Calculations on α-Co (space group P63/mmc) with r²SCAN yield a density of states within about 0.2 eV of the Fermi level of 0.776 states/eV per atom, a spin polarisation near the Fermi level of -68.14 %, a largest spin moment on one atom of 1.854 μB and an orbital moment of the most magnetic element of 0.083 μB. Measurements on it find an ordered moment of 1.72 μB (for Co, 0 K, neutron diffraction).
With HSE, we obtain for the (1 1 0) facet of RhPtGe (space group F-43m) (4.1 Å thin film) a density of states within about 0.2 eV of the Fermi level of 0.607 states/eV per atom.